At the DFT-PBEsol level, Ti4AuGaC2 in P-6m2 shows a K0 of 163 GPa.